Simulation summary

monoclinic Ca4YO(BO3)3 (No. 8), p-type transport; r2SCAN with spin–orbit coupling; Seebeck coefficient at 600 K and a carrier concentration of 1e+18 cm⁻³ 757 μV/K; Seebeck coefficient at 600 K and a carrier concentration of 1e+19 cm⁻³ 559 μV/K; Seebeck coefficient at 600 K and a carrier concentration of 1e+20 cm⁻³ 361 μV/K; Seebeck coefficient at 600 K and a carrier concentration of 1e+21 cm⁻³ 165 μV/K